Formula	Symmetry	Case	Method	Theoretical Eg [eV]
C2Nb2Sr	P2/m	-2% biaxial strain in the (010) plane	DFT (r2SCAN)	0.0